DFT (PBE) run on W₂MoSi₆ (No. 71) finished: formation energy = -0.38 eV per atom
DFT-LDA run on NbMoCo₆ (No. 187) (remark: doubtful) finished: formation energy = -0.24 eV per atom
DFT (PBEsol) run on Ba₂ZrHfO₆ (No. 123) finished: formation energy = -3.44 eV per atom
DFT (r2SCAN) run on MoPt2Si3 (Pmc21) finished: formation energy = -0.65 eV per atom
DFT (PBEsol) run on HfTiZr2Te8, sheet (remark: doubtful: it includes the strain energy of another functional's geometry) finished: formation energy = -0.76 eV per atom
SevenNet-0 (machine-learned potential) run on Pt₃NiSi₄ (No. 6) finished: formation energy = -0.64 eV per atom
PBE+U run on SrCoGeO4 (Pnma) finished: formation energy = -2.31 eV per atom
DFT (PBEsol) run on WNbAlC (P-3m1) finished: formation energy = -0.31 eV per atom
SevenNet-0 (machine-learned potential) run on TaNbMoP3 (R3) finished: formation energy = -0.82 eV per atom
PBE+U run on Ca₃CuVO₆ (No. 15) finished: formation energy = -2.70 eV per atom
revPBE run on PbSnTi₂O₆ (No. 123) finished: formation energy = -2.25 eV per atom
PET-OMat-S (machine-learned potential) run on SnSiGe2 (P3m1) finished: formation energy = 0.09 eV per atom